Computed values

Formula & Symmetry & Method & Result \\
\hline
La4Al6O15 & C2/c, #15 & r2SCAN & Fröhlich α (holes) 13.7 \\
InSb(P2O7)2 & Pna21, #33 & r2SCAN & Fröhlich α (holes) 8.91 \\
21R-silicon carbide & - & r2SCAN & Fröhlich α (holes) 0.610; hole polaron binding energy 74 meV \\
copper(I) dicyanamide & Cmcm, #63 & r2SCAN+rVV10 and r2SCAN & Fröhlich α (holes) 2.26; hole polaron binding energy 66 meV; polaron effective mass mp* (holes) 2.0 m₀ \\
neodymium orthoantimonate & P21/c, #14 & r2SCAN & Fröhlich α (holes) 6.41 \\
barium pyrovanadate & P-1, #2 & r2SCAN & Fröhlich α (holes) 15.8 \\
Cs3Lu2Cl9 & R-3c, #167 & r2SCAN+rVV10 and r2SCAN & Fröhlich α (holes) 7.63 \\
CsLiCl2 & C2/c & r2SCAN+rVV10 and r2SCAN & Fröhlich α (holes) 11.7 \\
kappa-alumina & - & r2SCAN & Fröhlich α (holes) 8.88 \\
Ba2Ag2TeSF2 & P4mm, #99 & r2SCAN & Fröhlich α (holes) 3.37; hole polaron binding energy 96 meV \\
BiTa3(PO4)6 & R3 & r2SCAN & Fröhlich α (holes) 13.8 \\
silica & Cmc21, #36 & r2SCAN & Fröhlich α (holes) 7.52 \\